crystal; case; functional; remark; activation barrier from the adsorbed reactant [eV]
splitting of surface-bound SiH2I2 into surface-bound SiHI2 and H on the Ni/Si-terminated (111) face of NiSi already carrying 2.6 PF3 adsorbates per square nanometer; supercell area of 1.16 nm²; RPBE//rev-vdW-DF2; "it may split as it lands; the barrier may be too high, as the path starts above the reactants' lowest state; the layer rearranges into a higher form than its reference, and a lower one may exist; the reactant is unbound in this method, so this means little"; 1.10